Simulation summary

Compound & Symmetry & Case & Theory & Remark & Result \\
\hline
tetragonal CrInCs2I2Cl4 & I4/mmm & - & HISS & doubtful: it includes the strain energy of another functional's geometry & E_mix (ref. Cs2InCrCl6 and Cs2InCrI6, both Fm-3m) 22.52 meV atom⁻¹ \\
Fe2Co3NiPd2 & P-1 & - & DFT (PBEsol) & - & net magnetization 1.46 Bohr magnetons per atom \\
Rh3Ni & I4/mmm & - & DFT (PBEsol) & - & frequency of the lowest Γ-point optical mode (negative values denote imaginary frequencies) 185.6 cm-1 \\
monoclinic NiInAg2F8 & P2/m & neutral In-on-Ag antisite defect, 24-atom host supercell & HSE12 & - & net spin magnetisation per cell 4 μ_B; maximum local spin moment 1.830 μ_B \\
cubic IrO2 & Pa-3 & Ti-for-Ir substitution, 1 out of 16 & PBEsol+DMFT & - & largest persistent d-electron local moment in the paramagnet 0.020 μ_B; largest instantaneous d-electron local moment 1.147 μ_B \\
AgHg2BSe4 & I-4 & Au substituting for Ag, 1 in 4 & DFT-LDA & doubtful: it includes the strain energy of another functional's geometry & substitution energy 0.43 eV \\
orthorhombic Ni3B & Cmcm & - & DFT (PBEsol) & - & frequency of the lowest Γ-point optical mode (negative values denote imaginary frequencies) 123.8 cm-1 \\
Ti3TaIn2 & P4/mmm & (110) surface, 4.6 Å film & r2SCAN+SOC & - & mean density of states in a window of roughly ±0.2 eV centred on EF 1.401 states/eV per atom \\